First-principles data

At the DFT (r2SCAN) level, Al1 Cd1 Cu1 S3(110) (C2221) shows a surface energy γ of 0.5 J/m^2.

According to hybrid DFT (HSE06), Hf15SiO32 (P1) has a computed E_g (with SOC) of 5.80 eV.

According to DFT (r2SCAN), nickeline (nickel arsenide) (P63/mmc) has a shear modulus of elasticity of 58 GPa and a modulus of elasticity of 153 GPa.

At the hybrid DFT (HSE06) level, Ca3 O8 Ta2 (I41/a) shows a magnetic moment per atom of 0.0 μ_B/atom.

At the r²SCAN+rVV10 level, Ga4 Sb2 Se1 Sn1 (I-42m) shows a volume of 28 A^3/atom.

According to hybrid DFT (HSE06), Cu2Ta4O11 (C2/c) has a volume of 12 A^3/atom.

At the r²SCAN+U level, Ba2 Co1 Cu2 Ho1 O7 (Pmc21) (remark: 4f moments left out) shows a maximum on-site magnetic moment of 2.74 μB, a volume magnetization μ_0M of 0.00 T and a FM stabilisation energy against the most favourable competing order of -36.7 meV per magnetic atom.

At the DFT (r2SCAN) level, Mn1 Rh5 Zn6 (Immm) shows a magnetic moment per atom of 0.0 μ_B/atom.

According to DFT (r2SCAN), In2 O1 Y4(10-1) (P21/m) has a work function of 3.5 eV.

At the DFT (r2SCAN) level, the (100) surface of Ti2VPd (P42/mmc) shows a DFT-r2SCAN adsorption energy of atomic fluorine of -2.665 eV.

According to r²SCAN+rVV10, Cr2 Mn1 O8 (C2/m) has a volume of 12 A^3/atom.

According to DFT (r2SCAN), C5 Hf16 N3 (R-3m) has a shear modulus of elasticity of 55 GPa and a modulus of elasticity of 149 GPa.

According to DFT (r2SCAN), ZrPtAl (P-62m) has a crystallographic density D_x of 9.78 g/cm3, a decomposition energy (negative if stable) of -74 meV/atom, a crystal binding energy relative to isolated atoms of 6.13 eV per atom and a total DOS at the Fermi energy of 0.64 per eV per atom.

According to DFT (r2SCAN), Fe2 Si3 Tc3(21-30) (P63/mcm) has a work function of 4.8 eV.

At the DFT (r2SCAN) level, B1 Sc2 (R-3m) shows a maximum on-site magnetic moment of 0.29 μB, a volume magnetization μ_0M of 0.19 T, an absolute value of the spin polarization at E_F of 58 % and a FM stabilisation energy against the most favourable competing order of 63.8 meV per magnetic atom.

According to the study of a defect (r²SCAN, against HSE06's band edges), Fe on Ti's site in Pb5Zr3Ti2O15 (Cm) has a defect formation energy at mid-gap under the most favorable growth conditions of -0.02 eV.

According to DFT (r2SCAN), Ga36 N36 O1 (Cm) (no spin) has a computed bandgap energy of 2.1 eV.

At the BEEF-vdW, on RPBE's structures level, C4 Hf2 Ti3(001) (C2/m) shows an adsorption energy ΔE_H calculated with the BEEF-vdW functional of -1.19 eV.

According to hybrid DFT (HSE06), Zn2SiTe4 (I-4) has a computed bandgap energy of 1.7 eV.

At the DFT (r2SCAN) level, NaCl-type zirconium monophosphide(100) (remark: on (100), N next to Zr, H to P and Zr) shows a dissociation barrier of adsorbed NH3 (r2SCAN) of 1.75 eV, an activation barrier E_a for dissociative adsorption of NH3(g) calculated with the r2SCAN functional of 0.87 eV, a DFT-r2SCAN energy of side-by-side NH3 dissociation products of 0.87 eV and a NH3 dissociation TS energy (r2SCAN) of 0.873 eV.

According to the study of a defect (r²SCAN, against HSE06's band edges, with one trapped carrier's self-interaction removed), a Mg dopant on an Al site in Al1 In2 N3 (Cmc21) has a defect formation energy at mid-gap under the most favorable growth conditions of 1.48 eV.

According to DFT (r2SCAN), a dilute Si solute in Co (P4132) has a ΔH_sol(Si on Co site) of -0.68 eV, an enthalpy of solution of Si substituting for Co at the solubility limit of 0.28 eV and a misfit volume of substitutional silicon on the cobalt sublattice of 0.0 Å3.

According to DFT (r2SCAN), Al2SnO4 (Ama2) has a crystallographic density D_x of 3.99 g/cm3, a decomposition energy (negative if stable) of 82 meV/atom and a crystal binding energy relative to isolated atoms of 5.80 eV per atom.

According to r²SCAN+rVV10, Bi7 S48 Sb24 Ti1 (Cm) has a bulk modulus B of 32 GPa.